wurtzite AlN in P63mc, Hf on Al's site next to Li on Al's site, charge 0, spin 1/2, about C1 symmetry, nucleus: N with 4 Al at 1.88 to 1.90 Å, 2.91 Å from the atom with the most spin | PBEsol on HSE06 geometries | isotropic hyperfine parameter A$_{iso}$ of ¹⁴N 1.82 MHz | dipolar hyperfine coupling T of ¹⁴N (A∥ = A$_{iso}$ + 2T) 2.56 MHz | net unpaired spin inside the atomic Voronoi polyhedron 0.048 electrons
h-BN in P63/mmc, Si on B's site next to interstitial H, at the measured lattice, charge +1, spin 1/2, about Cs symmetry, nucleus: N with 3 B at 1.45 to 1.46 Å, 2.84 Å from the atom with the most spin | hybrid DFT (HSE06) (remark: this charge is never the stable one) | isotropic hyperfine parameter A$_{iso}$ of ¹⁴N 17.7 MHz | dipolar hyperfine coupling T of ¹⁴N (A∥ = A$_{iso}$ + 2T) 5.08 MHz | quadrupolar coupling constant C$_{Q}$ for nitrogen-14 0.18 MHz | quadrupolar asymmetry parameter η$_{Q}$ 0.15 | net unpaired spin inside the atomic Voronoi polyhedron 0.100 electrons | N$_{s}$↑ − N$_{s}$↓ in the atom's PAW sphere 0.007 electrons